DFT results

At the r2SCAN+rVV10 level, w-AlN:Sc with Sc at 29.2% of cation sites (fully relaxed, single Al34Sc14N48 SQS) shows a mean Z* of Al normal to the c axis of 2.62 e, a mean Z*_33 of Al (3 ∥ c) of 2.74 e, a mean Z* of Sc normal to the c axis of 2.99 e, a mean Z*_33 of Sc (3 ∥ c) of 3.24 e, a mean Z* of N normal to the c axis of -2.73 e and a mean Z*_33 of N (3 ∥ c) of -2.88 e.
At the HSE06+rVV10 on r2SCAN+rVV10 geometries level, one Cr atom on free-standing monolayer 1T-PtSe2 with one Pt vacancy (where it lands from above, in a periodic sheet of 47 atoms) shows a top filled electronic level, measured from the vacuum level on the side where the atom sits of -6.03 eV and a lowest unoccupied level relative to vacuum on the atom side of -5.72 eV.
According to LAK + Landauer transport, the Σ21 (4-21)[11-2] symmetric tilt grain boundary in fcc Rh (remark: the same calculation in r2SCAN missed its lab check) has a RA product of 0.305 fΩ m², a mean probability of electron backscattering at the interface of 41.9 % and a Landauer G/A of 1.374 ×10¹⁵ S/m².
According to ωB97X-D3(BJ), gaseous AlCpCl⁺ (singlet, cation of: chloro(cyclopentadienyl)aluminium) has a r(Al-C) (center to ligand) of 2.106 Å, a r(Al-Cl) of 2.023 Å and an angle subtended at Al by Cl and the cyclopentadienyl ring centre of 180 deg.